Simulation summary

ZnAu2 (I4/mmm) by DFT (r2SCAN) => electronic density of states at the Fermi level N(EF) 0.25 per eV per atom
Hf3CaN4 (P63/mmc) by hybrid DFT (HSE06) => computed band gap Eg 0.0 eV
CsCuMnBr6 (P1) by r²SCAN+U+rVV10 => magnetic moment 0.0 μ_B/atom
ZrAg2Te3 (C2/m) by DFT (r2SCAN) => r2SCAN band gap before spin-orbit correction 0.57 eV
C8H12FNO4S (P-1) by r²SCAN+rVV10 => me* 9.00 mₑ
InSbF4 (P21/c), recoil-free γ-ray resonance absorption by antimony-121 by r²SCAN+rVV10 => Sb IS vs. InSb -6.32 mm/s, electric quadrupole interaction parameter eQV_zz for antimony 15.07 mm/s, electric field gradient Vzz at Sb -34.4 ×10²¹ V/m², asymmetry parameter η of the Sb EFG tensor 0.11
ZnIn2Ga (R3m) by DFT (r2SCAN) => gallium 4s occupation number per atom 1.3, EF-referenced center of mass of the occupied Ga 4s partial DOS -6.17 eV, gallium 4p occupation number per atom 2.5, EF-referenced center of mass of the occupied Ga 4p partial DOS -3.45 eV
RbNaNp2Br8 (P-1) by r²SCAN+rVV10 shifted to the HSE06 gap => long-wavelength refractive index 1.77, optical permittivity ε_opt 3.14, optical constant n at 589 nm 1.81, birefringence in the long-wavelength limit 0.104, 589 nm birefringence 0.130, reciprocal dispersive power 24